formula & symmetry & system & functional & magnetic moment per atom [Bohr magnetons per atom] \\
\hline
AgRh3NiPt4 & #42 & - & r2SCAN+rVV10 & 0.6 \\
Ba2Bi2NiTe2O12 & #148 & - & r²SCAN & 0.1 \\
U2Co2In & #127 & (100)-oriented surface, 14.6 Å thick film & GGA-PBEsol & 0.2 \\
Mg2CoBr6 & #162 & atomically thin sheet, 2-layer & vdW-DF2 & 0.3 \\